According to r2SCAN with HSE06 band edges, interstitial Li in orthorhombic Ca2Si (space group Pnma) (in the growth that favours it most) has a defect formation energy of the +1 charge state for E_F at the valence band edge of 0.38 eV and a defect formation energy of the 0 charge state for E_F at the valence band edge of 1.08 eV.

At the r2SCAN+rVV10 with HSE06 band edges level, a titanium interstitial defect (Tiᵢ) in 2H-WSe₂ (growth conditions most conducive to defect formation) (remark: further charges may be stable) shows a defect formation energy of the +4 charge state for E_F at the valence band edge of 3.00 eV, a defect formation energy of the +3 charge state for E_F at the valence band edge of 2.81 eV, a defect formation energy of the +2 charge state for E_F at the valence band edge of 2.49 eV and a defect formation energy of the +1 charge state for E_F at the valence band edge of 3.36 eV.

According to r2SCAN with HSE06 band edges, a nitrogen-for-antimony substitution (N_Sb) in half-Heusler VRuSb (growth conditions most conducive to defect formation) has a defect formation energy of the +4 charge state for E_F at the valence band edge of 4.43 eV and a defect formation energy of the +3 charge state for E_F at the valence band edge of 4.51 eV.

According to r2SCAN with HSE06 band edges, a fluorine-for-selenium substitution (F_Se) in CuGa₂AsSe₂ (space group I4̄m2) (growth conditions most conducive to defect formation) has a defect formation energy of the +1 charge state for E_F at the valence band edge of 1.25 eV and a defect formation energy of the -1 charge state for E_F at the valence band edge of 2.77 eV.